Crystal  Space group  Theory  Result
ZnInON  P3m1  r2SCAN+rVV10  magnetic moment per atom 0.00 μB per atom
Zn2MnTa2O8  C2/c  r²SCAN  G-modulus 52 GPa; Young's modulus 140 GPa